DFT results

DFT-HSE06 run on ordered Hf0.5Zr0.5O2 in Pc, (Al_Hf–Al_Zr) defect complex, polar orthorhombic phase, Hf and Zr in alternate (001) planes, charge -1, spin 1/2, about C1 symmetry, nucleus: O with 2 Hf at 2.00 to 2.19 Å and 1 Zr at 2.14 Å, 2.69 Å from the atom with the most spin (remark: this charge is never the stable one) finished: site-projected net spin of p character (PAW sphere) = 0.043 electrons
r2SCAN + T-matrix and Boltzmann transport run on monoclinic gallium oxide, Cd_Ga, octahedrally coordinated Ga site, charge state -1, 1×10²⁰ defects per cm³, excluding scattering by free carriers, lattice constants a > c > b (remark: this method missed its lab check on dopants that give free carriers; the defect's scattering is probably a little low) finished: lattice thermal conductivity along the a axis at 300 K = 11.8 W/mK, lattice contribution to the thermal conductivity along [010] at 300 K = 18.8 W/mK, phonon thermal conductivity normal to the (001) plane at 300 K = 15.1 W/mK
LAK on r2SCAN geometries run on amorphous In-Ga-Zn oxide (In:Ga:Zn = 5:1:6), O atom (bonded to 1 In, 1 Ga and 2 Zn; to 1 In and 3 Zn without the defect; 3.46 Å from the defect) at an O vacancy holding one H (charge -1; as H on metal; the missing O was bonded to 4 Zn; nearest metals Zn at 1.8 Å, Zn at 1.9 Å, Zn at 2.1 Å, Zn at 2.1 Å and Ga at 3.5 Å) (remark: such values missed their lab check; a learned potential made the glass; it may ionize in a larger cell; metals trap two of the electrons, and in HSE06 such forms are almost never as stable as charge +1; the sign means little, as η is near 1) finished: C_Q (e²qQ/h) of ¹⁷O = 2.13 MHz
ωB97M-V/SMD//B3LYP-D4 run on HO2⁻ attack on the Ti-N bond of TiF3-NH2 in water, with the O-O bond of HO2⁻ kept intact (cluster model of an oxidised Ti nitride surface), microsolvated by 3 additional H2O, etchant at 1 M, associative route (new group binds the metal first), not the lowest identified (remark: this method missed its lab check; the metal has fewer neighbors than in many solids, so may react far more easily than its film; the metal may hold too few waters; ωB97M-V's barriers on metals are below measured ones) finished: largest free energy barrier at 25 °C measured from the reactants or any preceding minimum = 46.5 kJ mol⁻¹